Simulation summary

Task: estimate the optB88-vdW//rev-vdW-DF2 result for RhH(PF₃) adsorbed on RhSi(011) (MnP type, b < a < c setting) with Si termination (remark: the same calculation in rev-vdW-DF2 missed its lab check).
Answer: energy of formation from Rh(s), HF(g), PH₃(g) and H₂(g) -3.17 eV

Task: estimate the r2SCAN meta-GGA result for WSi₂ (tungsten disilicide) in No. 139 (C11b-type, under equal biaxial tensile strains in (100), zero stress normal to the plane).
Answer: biaxial elastic modulus M at small strain 570 GPa

Q: What does transition-state theory on ωB97M-V//r2SCAN+rVV10 give for Mo(CO)6 adsorbed on a full inhibitor layer of (dimethylamino)trimethylsilane (bound by SiMe3(NMe2) + H* → SiC3H9* + C2H7N; 2.7 per nm²), less one molecule per cell, on a-Al₂O₃ slab with 7.2 surface OH per nm² (surface cell area 1.11 nm², p = 10 Pa) (remark: not checked against measurements; one patch of a glass that a learned potential made; the slab has a lower form; with estimated vibrations)?
A: The base-10 logarithm of the equilibrium fractional coverage of the intact adsorbate at 250 °C, without reactions is -6.1.

Task: estimate the r2SCAN+rVV10//rev-vdW-DF2 result for HCOO on Ni(111) (supercell area of 0.85 nm²) (remark: not checked against measurements; a forced packing, past saturation; its magnetic state may differ from rev-vdW-DF2's).
Answer: coverage-dependent average formation energy per adsorbate, θ = 10.6 nm⁻², relative to H₂O, CH₄ and H₂ in the gas phase 1.76 eV

Q: What does HSE06 hybrid DFT give for the Hᵢ–Hᵢ center in monoclinic hafnia (μ_tot(q = -1) = 1 μB, μ_tot(q = -2) = 0 μB, q = -1 in a metastable atomic configuration) (remark: one charge is never the lowest (negative U); it has rearranged away from the named sites; the pair isn't bound at some charges)?
A: The charge-state transition level (1−/2−) referenced to the VBM is 2.80 eV and the charge-state transition level (1−/2−) under the CBM is 2.92 eV.

Task: estimate the r2SCAN-D4//ωB97X-D3(BJ) result for the gas-phase dissociative electron attachment e⁻ + ZnMe(OAc) → Zn(OAc) + CH3⁻ (remark: not checked against measurements).
Answer: thermochemical reaction threshold ΔE(0 K) 3.05 eV

Q: What does ωB97X-D3(BJ) give for gaseous Hf(SiCl3)Cl3 (name: trichloro(trichlorosilyl)hafnium)?
A: The distance between Hf and Si is 2.679 angstrom, the distance between the central Hf atom and a coordinating Cl atom is 2.309 angstrom, the Cl–Hf–Cl angle is 115 degrees and the Cl–Hf–Si angle is 103 degrees.

Task: estimate the r2SCAN on PBEsol geometries result for Si_Mo at the 1/2⟨111⟩ screw dislocation in Mo (molybdenum) in No. 229 (Burgers vector b = 1/2⟨111⟩, ξ = ⟨111⟩, linear defect density of 1 per 8.1 Å) (remark: this method missed its lab check in other metals).
Answer: dislocation binding energy Eb (Eb > 0 means attraction) 0.56 eV

Q: What does LAK on r2SCAN geometries give for an O atom (neighbours Ga at 1.87 Å (which has 4 O), Ga at 1.91 Å (5 O), Ga at 1.92 Å (5 O); 2.34 Å from the defect) at interstitial H (charge 0; as H on metal; nearest metals Zn at 1.7 Å, Zn at 2.6 Å, Ga at 2.9 Å, Ga at 3.2 Å and Zn at 3.3 Å) in amorphous In-Ga-Zn oxide (In:Ga:Zn = 1:2:1) (remark: a learned potential made the glass; the structure isn't a minimum in HSE06; this form is never the stable one in HSE06)?
A: The Fermi contact coupling A_iso of ¹⁷O is -30.9 MHz, the oxygen-17 principal hyperfine parameter A of smallest magnitude is -21.6 MHz, the ¹⁷O HFC tensor principal value of intermediate magnitude is -21.7 MHz and the ¹⁷O hyperfine tensor eigenvalue of greatest magnitude is -49.5 MHz.

Q: What does RPBE give for Σ5 (310)[001] symmetric tilt grain boundary of Cu3Au-type Al₃Sc with substitutional Cu on Sc sites (0.95 solute atoms/nm²) (remark: not checked against measurements)?
A: The most-stable-site segregation energy, bulk Al₃Sc same-site reference, negative when bound is -0.80 eV.

Task: estimate the r2SCAN-D4/SMD//B3LYP-D4 result for the aqueous cleavage of the Si-N bond of Si(NH2)2(OH)-NHSiH3 (a cluster model of silicon nitride) by water (helped by F⁻) (3 further explicit waters, etchant at 1 mol/L, associative path) (remark: this method missed its lab check).
Answer: reactant-complex free energy at 25 °C, referenced to the free reactants 7.1 kJ/mol, ΔG of TS1 for Si-O bond formation at 25 °C with respect to the separate reactants 66.4 kJ/mol, Gibbs energy change from the separated reactants to the first intermediate (adduct) at 25 °C 48.0 kJ/mol, free energy at 25 °C of the second activated complex (2 hydrogen transfers) relative to the sum of the individual reactant free energies 44.5 kJ/mol, Gibbs free energy of the second intermediate (adduct) relative to the separated reactants at 25 °C -5.5 kJ/mol and relative Gibbs energy of intermediate 3 (adduct, 25 °C, separated reactants = 0) 39.4 kJ/mol

Q: What does rev-vdW-DF2 give for *SiHN(CH₃)₂ → *SiN(CH₃)₂ + *H on C54-TiSi₂(111) (Si-terminated) (remark: not checked against measurements)?
A: The reaction energy E_rxn, non-interacting separate adsorbates is 0.09 eV.